CsFe3O4 (space group No. 122)
functional: r2SCAN+U
calculated band gap: 2.51 eV

LaBe2H7 (space group Pc)
functional: HSE06
calculated band gap: 4.02 eV

Rb2TeS2 (space group No. 15)
functional: HSE06
calculated band gap: 1.87 eV

Ag2BaSiSe4 (space group No. 23)
functional: HSE06
calculated band gap: 1.25 eV
observed: Ag2BaSiSe4 (tetragonal, I-42m): band gap 1.83 eV

Be2NCl (space group No. 122)
functional: HSE06
calculated band gap: 4.53 eV

Ba2HfSe4 (space group No. 139)
functional: HSE06
calculated band gap: 1.19 eV

UOI (space group No. 129)
functional: HSE06
calculated band gap: 2.09 eV

Cs2PdH2 (space group No. 139)
functional: HSE06
calculated band gap: 2.02 eV